Simulation summary

Compound, Space group, System, Theory, Remark, Result
ordered PbS₀.₅Te₀.₅, "C2/m, No. 12", C2/m configuration, SevenNet-0 (machine-learned potential), -, heat of formation -0.47 eV per atom
CoAl2, P-3m1, -, PBEsol, without LO-TO splitting, highest Γ-point phonon frequency 349 cm-1
GaAl₂N₃, "Cm, No. 8", under biaxial strain of -1.5% in the (010) plane, PBEsol, -, directionally averaged hole effective mass (harmonic mean) 0.654 m_e; energy difference ΔE with respect to the unstrained lattice 6.091 meV/atom; ⟨σ_∥⟩ (tension positive) -5.923 GPa
ordered AlP₀.₇₅As₀.₂₅, "Cm, No. 8", -, PBEsol, -, heat of formation -0.54 eV per atom